Simulation summary

| Compound | Case | Theory | Remark | Rise of the absorption edge (undoped host with as many electrons in rigid bands) [eV] | Optical effective mass (undoped host with as many electrons in rigid bands) [m_e] | Unscreened plasma energy (undoped host with as many electrons in rigid bands) [eV] |
|---|---|---|---|---|---|---|
| F-substituted In2O3 (Ia-3, 1.04% of O atoms replaced, dopant density 4.8×10²⁰ cm⁻³) | periodic neutral impurities, r2SCAN lattice of the undoped host, spin-orbit coupling neglected | LAK on r2SCAN geometries | the same calculation in HSE06 missed its lab check | 0.821 | 0.335 | 1.40 |
| MgZnO2 (Pmc21) with In on 12.5% of the Zn sites (2.6×10²¹ cm⁻³) | ordered alloy, periodic array of neutral dopants, at the undoped r2SCAN lattice, no spin-orbit coupling | TASK on r2SCAN geometries | the same calculation in HSE06 missed its lab check | 1.508 | 0.599 | 2.47 |